Simulation summary

Calculations on high-pressure clinoenstatite (magnesium metasilicate) with r2SCAN meta-GGA yield a hydrostatic bulk modulus of 112 GPa. Experiment gives it a bulk modulus of 104 GPa (clinoenstatite HP-C2/c, high-pressure phase).
With r2SCAN meta-GGA, we obtain for Ba3Ga4 (Immm) a hydrostatic bulk modulus of 26.1 GPa.
With r2SCAN meta-GGA, we obtain for AlAuNb (P63/mmc) a hydrostatic bulk modulus of 161 GPa.
Calculations on C4H9B5La2O15 (Cc) with r2SCAN+rVV10 yield a hydrostatic bulk modulus of 48.7 GPa.
With r2SCAN meta-GGA, we obtain for Sm2Bi2Ti3O12 (I4/mmm) a hydrostatic bulk modulus of 143 GPa.
Calculations on Zr2WCo3 (R-3m) with r2SCAN meta-GGA yield a hydrostatic bulk modulus of 149 GPa.
With r2SCAN meta-GGA, we obtain for La2ScY6 (P-6m2) a hydrostatic bulk modulus of 34.5 GPa.
With r2SCAN meta-GGA, we obtain for AgVOF4 (P21/c) a hydrostatic bulk modulus of 25.7 GPa.
Calculations on MgO8S2Sn (C2/m) with r2SCAN meta-GGA yield a hydrostatic bulk modulus of 53.9 GPa.
Calculations on PbVO3Cl (Pnma) with r2SCAN+rVV10 yield a hydrostatic bulk modulus of 47.4 GPa.
Calculations on Tl2Zn(SO4)2·6H2O (P21/c) with r2SCAN meta-GGA yield a hydrostatic bulk modulus of 28.4 GPa.
With r2SCAN meta-GGA, we obtain for InPO4·H2O (P-1) a hydrostatic bulk modulus of 60.6 GPa.